Calculated properties

At the r²SCAN level, the (010) surface of ScHf3N (space group Pmn21) shows a surface energy σ of 1.63 J/m².

According to HSE06, Sc2Te3 (space group R-3c) (temperature: 300) has a maximum directional lattice thermal conductivity κ_lat at T = 300 K with the HSE06 hybrid functional of 5.24 W/(m·K), an isotropic average of κl at 300 K in the absence of isotopic disorder (HSE06 Boltzmann transport calculation) of 3.94 W/(m·K), a 4ph share of the total scattering rate of heat-carrying phonons at 300 K (HSE06 phonon BTE) of 8.3 %, a thermal-conductivity-weighted median phonon mean free path at 300 K from HSE06 BTE calculations of 47.7 nm, an a-axis lattice thermal conductivity at 300 K (BTE, HSE06) of 3.19 W/(m·K) and a b-axis lattice thermal conductivity at 300 K (HSE06, phonon BTE) of 3.19 W/(m·K).

According to r²SCAN, AlScCO (space group P63mc, #186) has a κL along the highest-κ direction at 300 K (r2SCAN, BTE) of 27.77 W/(m·K).

At the r2SCAN+U+rVV10 level, CaCu3Fe2Sb2O12 (space group Pn-3) shows a maximum local magnetic moment of 4.00 Bohr magnetons, a saturation magnetisation μ_0M_s of 0.39 T and a magnetic energy difference ΔE = E_other − EFM (lowest-energy other order) of -51 meV per magnetic atom.